Simulation summary

orthorhombic Tl2Ga2SeTeS2 [Pma2, no. 28] / DFT-PBE (remark: doubtful: it includes the strain energy of another functional's geometry) / formation energy referenced to the Pma2 phases of Tl2Ga2SeTe3 and Tl2Ga2SeS3 13.57 meV per atom